DFT results

1. hexagonal Co7Ge4 (P6_3/mmc), double counting: fixed, kelvin: 600: r2SCAN+DMFT at 600 K with a fixed double counting magnetic-ion contribution to the states at the poorer edge of the DMFT gap (0 if there is no gap or a wide band sets it) 0.00 %
2. orthorhombic ScFeP (Pnma), double counting: fixed, kelvin: 600: r2SCAN+DMFT at 600 K with a fixed double counting magnetic-ion contribution to the states at the poorer edge of the DMFT gap (0 if there is no gap or a wide band sets it) 0.00 %
3. orthorhombic Ca2Re2O7 (Cmc2_1), double counting: following, kelvin: 600: r2SCAN+DMFT at 600 K magnetic-ion contribution to the states at the poorer edge of the DMFT gap (0 if there is no gap or a wide band sets it) 0.00 %
4. 3R-NbS2 (R3m), double counting: following, kelvin: 600: r2SCAN+DMFT at 600 K magnetic-ion contribution to the states at the poorer edge of the DMFT gap (0 if there is no gap or a wide band sets it) 0.00 %
5. Mn4Rh3Te4 (P-43m), double counting: fixed, kelvin: 600: r2SCAN+DMFT at 600 K with a fixed double counting magnetic-ion contribution to the states at the poorer edge of the DMFT gap (0 if there is no gap or a wide band sets it) 0.00 %